TiNbGe (Pmmn, #59) by DFT-PBEsol -> density 7.121 g/cm³, mean distance to the nearest neighbour 2.607 Å, lattice constant a 3.521 Å, lattice constant b 3.928 Å, lattice constant c 7.197 Å, mean distance from the Nb site to its 10 nearest neighbours 2.772 Å
inverse perovskite Ba3PbO (Pm-3m) by DFT (r2SCAN) -> density 6.393 g/cm³, mean distance to the nearest neighbour 2.969 Å, lattice constant a 5.485 Å, mean distance from the Pb site to its 12 nearest neighbours 3.878 Å [measured: a = 5.459 Å (antiperovskite)]
LiTaIrIn (F-43m, #216) by DFT (r2SCAN) -> density 13.02 g/cm³, mean distance to the nearest neighbour 2.737 Å, lattice constant a 6.321 Å, mean distance from the In site to its 8 nearest neighbours 2.737 Å
HfZrCdAg (P4mm, #99) by DFT (r2SCAN) -> density 9.788 g/cm³, mean distance to the nearest neighbour 2.971 Å, lattice constant a 3.211 Å, lattice constant c 8.064 Å, mean distance from the Cd site to its 14 nearest neighbours 3.216 Å
KC (Immm, #71) by hybrid DFT (HSE06) -> density 1.605 g/cm³, mean distance to the nearest neighbour 2.131 Å, lattice constant b 6.029 Å, lattice constant c 7.338 Å, mean distance from the K site to its 6 nearest neighbours 3.057 Å [measured: KC (I41/acd): density = 1.62 g/cm³ (X-ray)]
Ba3CaSi8 (R32, #155) by DFT (r2SCAN) -> density 3.831 g/cm³, mean distance to the nearest neighbour 2.710 Å, lattice constant a 9.367 Å, lattice constant c 11.58 Å, mean distance from Ba to its 8 nearest neighbours 3.378 Å, mean distance from Ca to its 8 nearest neighbours 3.273 Å
In3P2Sb (P-4m2, #115) by hybrid DFT (HSE06) -> density 5.119 g/cm³, mean distance to the nearest neighbour 2.633 Å, lattice constant a 4.328 Å, lattice constant c 18.30 Å, mean distance from the In site to its 4 nearest neighbours 2.650 Å
BiPS2I2 (Pm, #6) by r²SCAN+D3(BJ) -> density 4.883 g/cm³, mean distance to the nearest neighbour 2.597 Å, lattice constant a 6.961 Å, lattice constant b 3.932 Å, lattice constant c 6.968 Å, β of the conventional cell 95.89 °
Mg3ZnGe8 (R-3m) by DFT (r2SCAN) -> density 4.850 g/cm³, mean distance to the nearest neighbour 2.625 Å, lattice constant a 7.846 Å, lattice constant c 13.86 Å, mean distance from the Zn site to its 8 nearest neighbours 2.846 Å
Ru2CuAl3 (Amm2) by DFT (r2SCAN) -> density 7.114 g/cm³, mean distance to the nearest neighbour 2.486 Å, lattice constant a 3.235 Å, lattice constant b 4.025 Å, lattice constant c 12.43 Å, mean distance from the Ru site to its 12 nearest neighbours 2.725 Å
SrCaZnBi2 (Cmc21) by DFT (r2SCAN) -> density 6.464 g/cm³, mean distance to the nearest neighbour 3.014 Å, lattice constant a 4.707 Å, lattice constant b 18.01 Å, lattice constant c 7.407 Å, mean distance from Bi to its 2 nearest neighbours 2.852 Å
Na2CuTaS4 (I-42m) by hybrid DFT (HSE06) -> density 3.561 g/cm³, mean distance to the nearest neighbour 2.409 Å, lattice constant a 5.533 Å, lattice constant c 12.76 Å, mean distance from the Ta site to its 4 nearest neighbours 2.282 Å
K3La3S3Te2Se (Cm, #8) by DFT (r2SCAN) -> density 4.057 g/cm³, mean distance to the nearest neighbour 3.073 Å, lattice constant a 7.703 Å, lattice constant b 13.34 Å, lattice constant c 8.101 Å, β of the conventional cell 108.5 °
BaSrIn4O8 (Pm, #6) by DFT (r2SCAN) -> density 6.311 g/cm³, mean distance to the nearest neighbour 2.223 Å, lattice constant a 6.341 Å, lattice constant b 4.319 Å, lattice constant c 7.955 Å, β of the conventional cell 101.3 °
WRuN (C2/m) by DFT (r2SCAN) -> density 14.40 g/cm³, mean distance to the nearest neighbour 2.137 Å, lattice constant a 10.02 Å, lattice constant b 2.839 Å, lattice constant c 4.906 Å, β of the conventional cell 98.74 °
LiZrPdGa (F-43m, #216) by DFT (r2SCAN) -> density 7.282 g/cm³, mean distance to the nearest neighbour 2.729 Å, lattice constant a 6.301 Å, mean distance from the Ga site to its 8 nearest neighbours 2.729 Å
Ba2ICl3 (Cm, #8) by r²SCAN+rVV10 -> density 4.076 g/cm³, mean distance to the nearest neighbour 3.159 Å, lattice constant a 21.06 Å, lattice constant b 4.816 Å, lattice constant c 8.174 Å, β of the conventional cell 93.24 °
Mg2LiInS4 (I-42m, #121) by DFT (r2SCAN) -> density 2.720 g/cm³, mean distance to the nearest neighbour 2.452 Å, lattice constant a 5.692 Å, lattice constant c 11.25 Å, mean distance from the Li site to its 4 nearest neighbours 2.448 Å
RuCuGaAl (F-43m) by DFT (r2SCAN) -> density 8.219 g/cm³, mean distance to the nearest neighbour 2.579 Å, lattice constant a 5.955 Å, mean distance from the Cu site to its 8 nearest neighbours 2.579 Å
Pd4Mo (R-3m, #166) by DFT (r2SCAN) -> density 11.53 g/cm³, mean distance to the nearest neighbour 2.670 Å, lattice constant a 4.385 Å, lattice constant c 13.54 Å, mean distance from the Pd site to its first shell of neighbours 2.804 Å
Ni5In (C2/m, #12) by DFT-PBEsol -> density 9.600 g/cm³, mean distance to the nearest neighbour 2.488 Å, lattice constant a 4.412 Å, lattice constant b 7.732 Å, lattice constant c 4.374 Å, β of the conventional cell 108.8 °
KBaSF (P4/nmm, #129) by DFT (r2SCAN) -> density 3.691 g/cm³, mean distance to the nearest neighbour 2.863 Å, lattice constant a 4.467 Å, lattice constant c 10.26 Å, mean distance from the K site to its 8 nearest neighbours 3.116 Å
Sr2Y2AgAuSe2Te4 (Amm2) by hybrid DFT (HSE06) -> density 6.383 g/cm³, mean distance to the nearest neighbour 2.825 Å, lattice constant a 10.86 Å, lattice constant b 4.367 Å, lattice constant c 14.55 Å, mean distance from Au to its 4 nearest neighbours 2.710 Å
ZnReO3 (R-3, #148) by DFT (r2SCAN) -> density 9.656 g/cm³, mean distance to the nearest neighbour 1.969 Å, lattice constant a 4.748 Å, lattice constant c 15.83 Å, mean distance from the Re site to its 6 nearest neighbours 2.030 Å